Simulation summary

[G0W0@ωB97X-D3(BJ)//ωB97X-D3(BJ)] gaseous CF2CFCF2, name: pentafluoroallyl radical (remark: not checked against measurements): electron binding energy of occupied level 7, numbered downward from the highest with degenerate levels taken together = 17.1 eV, electron binding energy of occupied level 8, numbered downward from the highest with degenerate levels taken together = 17.3 eV, electron binding energy of occupied level 9, numbered downward from the highest with degenerate levels taken together = 18.3 eV, electron binding energy of occupied level 10, numbered downward from the highest with degenerate levels taken together = 18.8 eV, electron binding energy of occupied level 11, numbered downward from the highest with degenerate levels taken together = 18.9 eV, electron binding energy of occupied level 12, numbered downward from the highest with degenerate levels taken together = 19.3 eV
[r2SCAN ΔSCF on r2SCAN+rVV10 geometries] bare Mo(110), O atom (bonded to C and Ru, and to 2 Mo of the surface) of intact adsorbed Ru(acac)3, coverage 0.65 per nm² (remark: its lab check passed, but had no case like this; partly dissociated, with a bond stretched by over 18%; at best metastable, as a reacted form is lower): O 1s BE (vs. E_F, one-point calibration to experiment) = 531.71 eV
[LAK on r2SCAN geometries] a-InGaZnO (In:Ga:Zn = 1:2:1), In atom (bonded to 6 O at 2.03 to 2.46 Å), quenched structure 7, no defects (remark: such values missed their lab check, which had only other elements; a learned potential made the glass): QCC C_Q for In-115 = -245 MHz
[r2SCAN] amorphous gallium zinc oxide with an atomic Ga:Zn ratio of 5:1, Ga atom (bonded to 5 O; to 6 O without the defect; 3.43 Å from the defect) at interstitial H (charge +1; as a hydroxyl; nearest metals Ga at 2.3 Å, Ga at 2.4 Å, Ga at 2.7 Å, Ga at 2.9 Å and Ga at 3.0 Å) (remark: such values missed their lab check; a learned potential made the glass): C_Q(⁷¹Ga) = 17.2 MHz, electric field gradient asymmetry parameter = 0.45